Computed values

At the RPBE//rev-vdW-DF2 level, the reaction AlH3F* → AlH3* + F* on Al-terminated γ-TiAl(110) (remark: this method puts whole depositions too far uphill; a bond is so stretched that an adsorbate may be little more than its pieces) shows a reaction energy at infinite separation of the adsorbed species of 0.74 eV.

At the rev-vdW-DF2 level, WOCl3* → WCl3* + O* on W(110) (remark: this method puts whole depositions too far uphill) shows a reaction energy at infinite separation of the adsorbed species of -0.39 eV.

At the RPBE//rev-vdW-DF2 level, CO* → C* + O* on Ru(10-15) (remark: not checked against measurements) shows a reaction energy at infinite separation of the adsorbed species of -0.35 eV.

According to RPBE//r2SCAN+rVV10, the etch step *MoF4 + *F → MoF5(g) (the Mo is an adatom, and takes F from the terrace) on Mo(110) bearing 8.0 terrace F per nm² (1.12 nm² slab cell) (remark: not checked against measurements; the open-shell product is less sure) has a ΔEr for forming the separated products of 1.80 eV and a desorption energy of the gas-phase product from its most stable adsorbed configuration found of 1.85 eV.

At the optB88-vdW//rev-vdW-DF2 level, surface decomposition of MoOCl4* to MoCl4* + O* on the Si termination of tetragonal-phase MoSi2(112) (remark: this method puts whole depositions too far uphill; the surface itself rearranges) shows a reaction energy at infinite separation of the adsorbed species of -0.38 eV.

According to optB88-vdW//r2SCAN+rVV10, the reaction IiPr → C9H15N2* + H* (by C-H scission; IiPr = 1,3-diisopropylimidazol-2-ylidene) on clean (111) surface of copper (in-plane cell area 1.48 nm²) (remark: not checked against measurements) has a reaction energy before product desorption, relative to the separated reactants, with the surface annealed of -1.25 eV.

At the r2SCAN+rVV10//rev-vdW-DF2 level, the surface reaction SiCl4_ads → SiCl3_ads + Cl_ads on NiSi(010) terminated by both Ni and Si atoms (axis convention b < a < c) (remark: not checked against measurements) shows a reaction energy at infinite separation of the adsorbed species of -1.45 eV.

At the rev-vdW-DF2//r2SCAN+rVV10 level, the reaction PH* → P* + H* (decomposition of an adsorbed fragment; the group's H moves to a surface Ge atom that is bonded to its site) bridging neighbouring atoms of two dimers in one row (Ge and Ge) on otherwise clean Si(001)-2×1, with its top layer of Ge (2.36 nm² cell) (remark: not checked against measurements; other bonds change too; the path was followed in a higher electronic state; the surface rearranged as it relaxed) shows a ΔE_rxn of 0.27 eV.

According to PBE0-D3(BJ) on r2SCAN+rVV10 geometries, the reaction Ga-O + H2O → Ga-OH + H-O of one molecule with one Ga-O bond in Ga2O3 (amorphous) (attack on Ga bonded to 4 O, cleaving one typical 1.84 Å bond to O that links 3 Ga, at 114° and 114° to that bond) (remark: the same calculation in r2SCAN+rVV10 missed its lab check on reaction energies; a learned potential made the glass; other bonds change too; the search is unsure in glasses with a metal; the attacked bond doesn't fully break) has a net reaction energy E_rxn (reference: molecule in vacuum and empty glass matrix, negative values favorable) of -0.04 eV.

According to optB88-vdW//rev-vdW-DF2, H2* ⟶ 2 H* on RuAl(100) with Al termination (remark: not checked against measurements) has a reaction energy at infinite separation of the adsorbed species of -0.44 eV.

According to RPBE//rev-vdW-DF2, the reaction SiI2CH2CHCH2* → CH2CHCH2* + SiI2* on Ni-terminated δ-Ni2Si(100) (axes b < a < c) (remark: not checked against measurements; a bond is so stretched that an adsorbate may be little more than its pieces) has a reaction energy at infinite separation of the adsorbed species of 0.27 eV.

At the optB88-vdW//r2SCAN+rVV10 level, the reaction O-H* + Hf(NMe2)4 → O-Hf(NMe2)3* + HNMe2 (Hf(NMe2)4 = tetrakis(dimethylamido)hafnium) at a full inhibitor layer of aniline (bound by aniline + OH* → C6H6N* + H2O; 2.3 per nm²) on hydroxylated monoclinic ZrO2(-111) with 4.5 bridging OH nm⁻² (in-plane cell area 1.33 nm²) (remark: not checked against measurements) shows a ΔE_rxn (separated reactants → adsorbed products) of -1.65 eV and a net reaction energy with reactants and products at infinite separation of -1.24 eV.